[r2SCAN meta-GGA] Cs2ScAlTe4 in No. 5: mean Al–neighbor distance (4 nearest neighbors) = 2.640 Å, mean Sc–neighbor distance (4 nearest neighbors) = 2.771 Å
[r2SCAN meta-GGA] B2Al2PAs3 in No. 8: mean Al–neighbor distance (4 nearest neighbors) = 2.357 Å
[HSE06 hybrid DFT] AlGaPSb in No. 9: mean Al–neighbor distance (4 nearest neighbors) = 2.519 Å, mean Ga–neighbor distance (4 nearest neighbors) = 2.516 Å
[r2SCAN+D3(BJ)] In2AlGaO6 in No. 8: mean Al–neighbor distance (4 nearest neighbors) = 1.794 Å, mean Ga–neighbor distance (4 nearest neighbors) = 1.861 Å